DFT results

When 3R-molybdenum disulfide [R3m] is calculated with HSE06@PBE, the calculated direct band gap is 2.227 eV.
We ran PBE+D3 on ordered AlAs0.5Sb0.5 [P3m1] (uniaxially strained by +2% along [1-100], zero transverse strain) and found that its me* is 0.20 m_0.